the MoOCl3 adsorbate on Mo(321) was studied in detailed balance with unit sticking on optB88-vdW//rev-vdW-DF2 (remark: the same calculation in rev-vdW-DF2 missed its lab check on binding energies; some starts fell apart, so it may be short-lived), where its log10(k_des/s⁻¹) at 200 °C equals -47.6, its log10(k_des/s⁻¹) at 300 °C equals -36.0 and its log10(k_des/s⁻¹) at 400 °C equals -27.8.